Simulation summary

Within HSE06, MgZn$_{2}$Se$_{3}$ (P3m1) is found to have an electron band mass of 0.15 m0.
HfSnPtS$_{6}$ (P312) was studied in r2SCAN (remark: doubtful), where its electron band mass equals 1.03 m0.
Within PBEsol, Ag2Hf2NbPO10 (C2) is found to have an electron band mass of 0.52 m0.
Within PBEsol, B$_{3}$Al$_{2}$As$_{4}$Sb (R3m) is found to have an electron band mass of 0.24 m0.
SnPbS4 (P21/c) was studied in rev-vdW-DF2 (remark: doubtful: the gap is so narrow that the bands may be inverted), where its electron band mass equals 0.66 m0.
Ga$_{2}$Al$_{3}$P$_{3}$Sb$_{2}$ (Imm2) was studied in LDA (remark: doubtful), where its electron band mass equals 0.13 m0.
Within LDA, Al$_{4}$PAsSb$_{2}$ (R3m) is found to have an electron band mass of 0.17 m0.
Within mBEEF, Mg$_{4}$InGaAs$_{2}$N$_{8}$ (Pm) is found to have an electron band mass of 0.23 m0.
Within r2SCAN, BaMo$_{2}$O$_{4}$ (Imma) (remark: doubtful) is found to have an electron band mass of 1.12 m0.
Within PBEsol, MgZn$_{3}$Se$_{2}$STe (Pm) is found to have an electron band mass of 0.14 m0.
Within PBEsol, Sr4As2HBr (R-3m) is found to have an electron band mass of 0.73 m0.
Zn2BiSbO6 (R-3) was studied in r2SCAN, where its electron band mass equals 0.35 m0.
Within r2SCAN, Zn$_{3}$Sc$_{2}$O$_{6}$ (R3m) is found to have an electron band mass of 0.36 m0.
Sr$_{4}$BrCl$_{3}$I$_{4}$ (P1) was studied in rVV10, where its electron band mass equals 0.32 m0.
ScInAlN$_{3}$ (P3m1) was studied in r2SCAN, where its electron band mass equals 0.57 m0.
rubidium dichloroiodide (R$\bar{3}$m) was studied in r2SCAN, where its electron band mass equals 1.07 m0.